Simulation summary

Formula	Space group	Case	Functional	Remark	Formation energy [eV/atom]	lab value
SnS2 (tin sulfide)	Fd-3m	-	r2SCAN	-	-0.5	SnS2 (P-3m1): formation enthalpy -167 kJ/mol (298 K)
AlGa2PAs2	Imm2	-	r2SCAN	-	-0.5	-
Mg9Si5	P63/m	-	PBEsol	-	-0.1	-
Ca2CoMoO6 (calcium cobalt molybdenum oxide)	I4/m	-	PBEsol	-	-2.3	-
Ag2Ba2AsSb	P-6m2	-	HSE06	doubtful: it includes the strain energy of another functional's geometry	-0.9	-
anti-K2NiF4-type K4OBr2	-	-	PBEsol+D3	doubtful: it includes the strain energy of another functional's geometry	-1.8	-
Ca-Mg-In compound Ca3Mg3In2	P-62m	-	PET-OMat-S (machine-learned potential)	-	-0.2	-
double perovskite OsYBa2O6	-	-	MACE-MPA-0 (machine-learned potential)	not the ground state	-2.6	-
Ni-Cu-Al compound NiCu2Al	P4/mmm	-	PBEsol	-	-0.3	-
Rh-Zn-In compound Rh2ZnIn2	P4/mbm	-	SevenNet-l3i5 (machine-learned potential)	-	-0.4	-
HfTl2Br2I4	C2/m	-	r2SCAN	-	-1.2	-
BaAg4Sb2	P42/mnm	-	MACE-MPA-0 (machine-learned potential)	-	-0.3	-
Ta-W-Mo compound TaWMo2	Imm2	-	r2SCAN	-	-0.1	-
Fe-Rh-Co compound Fe3RhCo2	P4/mmm	-	r2SCAN	doubtful: it includes the strain energy of another functional's geometry	-0.2	-
ordered Na0.8Li0.2I	Immm	-	PBEsol	-	-1.4	-
SrNiS3 (strontium nickel sulfide)	P63/mmc	-	LDA	doubtful: it includes the strain energy of another functional's geometry	-1.0	-
Fe9Al2Ga	P-3m1	-	SevenNet-l3i5 (machine-learned potential)	-	-0.2	-
Mg-Ga compound Mg2Ga	R32	-	HSE06	doubtful: it includes the strain energy of another functional's geometry	-0.1	Mg2Ga (P-62c): formation enthalpy -27.2 kJ/mol (derived from measured fusion and liquid mixing enthalpies, fusion and mixing calorimetry)
Nb2Cr3Mo	R-3m	-	optB88-vdW	doubtful: it includes the strain energy of another functional's geometry	0.0	-
Mg2Cd2S3Se	P4/mmm	-	WC	-	-1.0	-
VLi6SbO8	P2	-	HSE06	-	-2.2	-
BiCu6SbTe8	Amm2	-	PBEsol	-	0.0	-
Al2AgCuS2Te2	P1	-	PBEsol	-	-0.5	-
Pt3TeS4Se	R3	2D slab, 1 layer thick	SevenNet-l3i5 (machine-learned potential)	doubtful: it includes the strain energy of another functional's geometry	-0.3	-
Rh2La2MgLiSi4	C222	-	PBEsol	doubtful: it relaxed to a cell whose proportions differ from the given one's by over 8%	-0.8	-
Zr-In-Al-Ga compound Zr8In4Al3Ga	I4/mmm	-	PET-MAD-S 1.6 (machine-learned potential)	-	-0.5	-
Ag2MgSiTe4	I-42m	-	HSE06	-	-0.4	-
Sr3BiS4 (strontium bismuth sulfide)	I4/mmm	-	r2SCAN+SOC	doubtful: it includes the strain energy of another functional's geometry	-1.9	-
InZr4C2S	P-6m2	-	r2SCAN+D3(BJ)	-	-1.3	-
EuCd2Sb2 (europium cadmium antimonide)	P-3m1	-	r2SCAN	-	-0.6	-
Ti-Ta-Mo compound TiTaMo4	Cmmm	-	PET-OMAD-S (machine-learned potential)	-	-0.2	-
Ru-Ir-Co compound Ru2Ir3Co2	C2/m	-	PET-OMat-S (machine-learned potential)	-	0.0	-